Calculated properties

Calculations on a complex of a missing Te atom and Cd-site Na in zinc-blende CdTe (F-43m) (charge +1) with r2SCAN (remark: such values missed their lab check, which had only other elements) yield a ΔEB(Te 3d) relative to the perfect crystal (initial state, mean of 3 atoms 3.7 Å from the defect centre) of -0.23 eV, a ΔEB(Cd 3d) relative to the perfect crystal (initial state, mean of 3 atoms 4.2 Å from the defect centre) of 0.70 eV, a ΔEB(Te 3d) relative to the perfect crystal (initial state, mean of 2 atoms 4.9 Å from the defect centre) of 0.37 eV, a ΔEB(Cd 3d) relative to the perfect crystal (initial state, mean of 6 atoms 4.9 Å from the defect centre) of 0.14 eV and a ΔEB(Te 3d) relative to the perfect crystal (initial state, mean of 3 atoms 5.8 Å from the defect centre) of 0.43 eV.